DFT results

monoclinic ScOF (P21/c), (010) surface, 5.1 Å film / HSE03 / calculated lowest direct band-gap energy E$_{dir}$: 3.306 eV
Sn2SiGe3 (I-4m2), (100) surface, 8.4 Å film, hydrogen-capped / HSE06 / calculated lowest direct band-gap energy E$_{dir}$: 1.235 eV
SrCu$_2$Se$_2$ (P-3m1), (11-20) surface plane, 10.3 Å thick film / N12 / calculated lowest direct band-gap energy E$_{dir}$: 0.835 eV
Ge3Si (P21/m) / LAK / calculated lowest direct band-gap energy E$_{dir}$: 0.613 eV
Ga$_3$Al$_2$P$_4$Sb (Imm2), (010) surface plane, 7.9 Å thick film / sX-LDA / calculated lowest direct band-gap energy E$_{dir}$: 1.224 eV
Mg2Cd3STe4 (Cm), (010) surface, 4.5 Å film / r2SCAN / calculated lowest direct band-gap energy E$_{dir}$: 2.836 eV
Rb$_2$MoO$_2$S$_2$ (C2/c), (001) surface plane, 8.4 Å thick film / sX-LDA / calculated lowest direct band-gap energy E$_{dir}$: 3.132 eV
Y$_2$VAsO$_8$ (I-4m2), (100) surface plane, 10.6 Å thick film / vdW-DF-cx / calculated lowest direct band-gap energy E$_{dir}$: 3.304 eV